Simulation summary

Within DFT-r2SCAN, V$_{6}$AlAs (space group Pm$\bar{3}$, cubic) is found to have an unscreened plasma energy of the conduction electrons of 3.21 eV, a ħω of the lowest plasmon of 21.22 eV, a −Re(ε)/Im(ε) at a wavelength of 633 nm of 0.00, a solar absorptivity of the opaque material of 38 %, a visible light transmittance of a 10 nm film of 15 % and an average interband dielectric loss factor ε″ over the 800–2500 nm band of 47.
Sc$_{5}$Ti (space group Cmmm, orthorhombic) was studied in DFT-r2SCAN, where its unscreened plasma energy of the conduction electrons equals 2.08 eV, its minimum Drude plasma frequency over polarization directions equals 1.75 eV, its ħω of the lowest plasmon equals 5.78 eV, its solar absorptivity of the opaque material equals 48 %, its visible light transmittance of a 10 nm film equals 33 % and its spectral width of the hyperbolic regime equals 0.00 eV.
Ba$_{2}$Sn$_{3}$Ge (space group Pmm2, orthorhombic) was studied in DFT-r2SCAN, where its unscreened plasma energy of the conduction electrons equals 3.94 eV, its minimum Drude plasma frequency over polarization directions equals 2.98 eV, its ħω of the lowest plasmon equals 10.54 eV, its solar absorptivity of the opaque material equals 49 %, its visible light transmittance of a 10 nm film equals 33 % and its spectral width of the hyperbolic regime equals 0.00 eV.
δ-WN was studied in DFT-r2SCAN, where its unscreened plasma energy of the conduction electrons equals 8.49 eV, its minimum Drude plasma frequency over polarization directions equals 8.37 eV, its ħω of the lowest plasmon equals 15.24 eV, its −Re(ε)/Im(ε) at a wavelength of 633 nm equals 2.8, its solar absorptivity of the opaque material equals 25 % and its visible light transmittance of a 10 nm film equals 53 %.
Within DFT-r2SCAN, SrAuO2 (space group Pmma) is found to have an unscreened plasma energy of the conduction electrons of 4.27 eV, a minimum Drude plasma frequency over polarization directions of 0.40 eV, a ħω of the lowest plasmon of 4.23 eV, an interband threshold energy E$_{ib}$ of 1.88 eV, an energy width of the transparent range above the plasmon of 0.00 eV and a solar absorptivity of the opaque material of 60 %.
NiRuGaAl (space group F$\bar{4}$3m, cubic) was studied in DFT-r2SCAN, where its unscreened plasma energy of the conduction electrons equals 4.94 eV, its ħω of the lowest plasmon equals 19.97 eV, its solar absorptivity of the opaque material equals 45 %, its visible light transmittance of a 10 nm film equals 29 % and its average interband dielectric loss factor ε″ over the 800–2500 nm band equals 26.
Ca2Rh5AgSi2 (space group P4/mbm) was studied in DFT-r2SCAN, where its unscreened plasma energy of the conduction electrons equals 3.94 eV, its minimum Drude plasma frequency over polarization directions equals 2.91 eV, its ħω of the lowest plasmon equals 12.77 eV, its −Re(ε)/Im(ε) at a wavelength of 633 nm equals 0.22, its solar absorptivity of the opaque material equals 43 % and its visible light transmittance of a 10 nm film equals 28 %.
ZnAl$_{5}$ (space group P4/mmm, tetragonal) was studied in DFT-r2SCAN, where its unscreened plasma energy of the conduction electrons equals 11.09 eV, its minimum Drude plasma frequency over polarization directions equals 10.39 eV, its ħω of the lowest plasmon equals 15.82 eV, its −Re(ε)/Im(ε) at a wavelength of 633 nm equals 0.97, its solar absorptivity of the opaque material equals 11 % and its visible light transmittance of a 10 nm film equals 7 %.
Within DFT-r2SCAN, Mg$_{14}$GaSi (space group P$\bar{6}$m2, hexagonal) is found to have an unscreened plasma energy of the conduction electrons of 5.12 eV, a minimum Drude plasma frequency over polarization directions of 4.98 eV, a ħω of the lowest plasmon of 11.76 eV, a −Re(ε)/Im(ε) at a wavelength of 633 nm of 1.8, a solar absorptivity of the opaque material of 15 % and a visible light transmittance of a 10 nm film of 17 %.
GaSb$_{2}$O$_{6}$ (space group P4$_{2}$/mnm, tetragonal) was studied in DFT-r2SCAN, where its unscreened plasma energy of the conduction electrons equals 2.96 eV, its ħω of the lowest plasmon equals 1.49 eV, its energy width of the transparent range above the plasmon equals 2.98 eV, its solar absorptivity of the opaque material equals 71 %, its visible light transmittance of a 10 nm film equals 95 % and its spectral width of the hyperbolic regime equals 0.00 eV.
Within DFT-r2SCAN, La$_{3}$Cu$_{2}$In$_{7}$ (space group R$\bar{3}$m, rhombohedral) is found to have an unscreened plasma energy of the conduction electrons of 3.34 eV, a minimum Drude plasma frequency over polarization directions of 3.02 eV, a ħω of the lowest plasmon of 11.80 eV, a −Re(ε)/Im(ε) at a wavelength of 633 nm of 0.15, a solar absorptivity of the opaque material of 39 % and a visible light transmittance of a 10 nm film of 18 %.
Ti$_{2}$P (space group I4/mmm, tetragonal) was studied in DFT-r2SCAN, where its unscreened plasma energy of the conduction electrons equals 3.75 eV, its minimum Drude plasma frequency over polarization directions equals 2.48 eV, its ħω of the lowest plasmon equals 19.21 eV, its −Re(ε)/Im(ε) at a wavelength of 633 nm equals 0.27, its solar absorptivity of the opaque material equals 42 % and its visible light transmittance of a 10 nm film equals 30 %.
Zr$_{3}$Cu$_{2}$ (space group I4/mmm, tetragonal) was studied in DFT-r2SCAN, where its unscreened plasma energy of the conduction electrons equals 4.16 eV, its minimum Drude plasma frequency over polarization directions equals 2.86 eV, its ħω of the lowest plasmon equals 15.61 eV, its −Re(ε)/Im(ε) at a wavelength of 633 nm equals 0.06, its solar absorptivity of the opaque material equals 39 % and its visible light transmittance of a 10 nm film equals 20 %.
Within DFT-r2SCAN, Ba$_{5}$Sr$_{2}$In$_{5}$ (space group R$\bar{3}$m, rhombohedral) is found to have an unscreened plasma energy of the conduction electrons of 1.65 eV, a ħω of the lowest plasmon of 9.13 eV, a −Re(ε)/Im(ε) at a wavelength of 633 nm of 0.57, a solar absorptivity of the opaque material of 42 %, a visible light transmittance of a 10 nm film of 44 % and a spectral width of the hyperbolic regime of 0.00 eV.
Hf$_{3}$Rh$_{4}$Ag (space group R$\bar{3}$m, rhombohedral) was studied in DFT-r2SCAN, where its unscreened plasma energy of the conduction electrons equals 4.15 eV, its minimum Drude plasma frequency over polarization directions equals 3.81 eV, its ħω of the lowest plasmon equals 12.32 eV, its solar absorptivity of the opaque material equals 48 %, its visible light transmittance of a 10 nm film equals 33 % and its spectral width of the hyperbolic regime equals 0.00 eV.
Within DFT-r2SCAN, YMgPt$_{2}$ (space group P4/mmm, tetragonal) is found to have an unscreened plasma energy of the conduction electrons of 6.52 eV, a minimum Drude plasma frequency over polarization directions of 5.80 eV, a ħω of the lowest plasmon of 12.40 eV, a −Re(ε)/Im(ε) at a wavelength of 633 nm of 1.4, a solar absorptivity of the opaque material of 27 % and a visible light transmittance of a 10 nm film of 41 %.
Ir$_{2}$InAl (space group P4/mmm, tetragonal) was studied in DFT-r2SCAN, where its unscreened plasma energy of the conduction electrons equals 6.12 eV, its minimum Drude plasma frequency over polarization directions equals 5.73 eV, its ħω of the lowest plasmon equals 19.55 eV, its solar absorptivity of the opaque material equals 43 %, its visible light transmittance of a 10 nm film equals 37 % and its spectral width of the hyperbolic regime equals 0.00 eV.
CuAu$_{4}$ (space group C2/m, monoclinic) was studied in DFT-r2SCAN, where its unscreened plasma energy of the conduction electrons equals 8.16 eV, its minimum Drude plasma frequency over polarization directions equals 8.01 eV, its −Re(ε)/Im(ε) at a wavelength of 633 nm equals 1.7, its solar absorptivity of the opaque material equals 21 %, its visible light transmittance of a 10 nm film equals 46 % and its spectral width of the hyperbolic regime equals 0.00 eV.
Cu$_{2}$Au$_{4}$Al (space group I4/mmm, tetragonal) was studied in DFT-r2SCAN, where its unscreened plasma energy of the conduction electrons equals 6.40 eV, its minimum Drude plasma frequency over polarization directions equals 6.11 eV, its −Re(ε)/Im(ε) at a wavelength of 633 nm equals 1.1, its solar absorptivity of the opaque material equals 27 %, its visible light transmittance of a 10 nm film equals 37 % and its spectral width of the hyperbolic regime equals 0.00 eV.
Within DFT-r2SCAN, CaMgRu$_{2}$Ge$_{2}$ (space group P4mm, tetragonal) is found to have an unscreened plasma energy of the conduction electrons of 2.50 eV, a minimum Drude plasma frequency over polarization directions of 1.01 eV, a ħω of the lowest plasmon of 17.36 eV, a solar absorptivity of the opaque material of 52 %, a visible light transmittance of a 10 nm film of 29 % and a spectral width of the hyperbolic regime of 0.05 eV.
Within DFT-r2SCAN, CaLaMg2 (space group P4/mmm) is found to have an unscreened plasma energy of the conduction electrons of 2.38 eV, a minimum Drude plasma frequency over polarization directions of 2.00 eV, a ħω of the lowest plasmon of 10.15 eV, a −Re(ε)/Im(ε) at a wavelength of 633 nm of 0.43, a solar absorptivity of the opaque material of 37 % and a visible light transmittance of a 10 nm film of 34 %.
Within DFT-r2SCAN, Y3MgIr8 (space group R3m) is found to have an unscreened plasma energy of the conduction electrons of 2.80 eV, a minimum Drude plasma frequency over polarization directions of 2.66 eV, a ħω of the lowest plasmon of 14.65 eV, a −Re(ε)/Im(ε) at a wavelength of 633 nm of 0.31, a solar absorptivity of the opaque material of 33 % and a visible light transmittance of a 10 nm film of 12 %.
Within DFT-r2SCAN, Ag$_{3}$Zn$_{2}$Ga$_{4}$ (space group P3m1, trigonal) is found to have an unscreened plasma energy of the conduction electrons of 7.32 eV, a minimum Drude plasma frequency over polarization directions of 6.41 eV, a ħω of the lowest plasmon of 11.71 eV, a −Re(ε)/Im(ε) at a wavelength of 633 nm of 1.2, a solar absorptivity of the opaque material of 17 % and a visible light transmittance of a 10 nm film of 13 %.
Ti$_{5}$Ni$_{4}$Ru (space group P4/mmm, tetragonal) was studied in DFT-r2SCAN, where its unscreened plasma energy of the conduction electrons equals 4.55 eV, its minimum Drude plasma frequency over polarization directions equals 3.48 eV, its ħω of the lowest plasmon equals 14.62 eV, its solar absorptivity of the opaque material equals 44 %, its visible light transmittance of a 10 nm film equals 29 % and its spectral width of the hyperbolic regime equals 0.00 eV.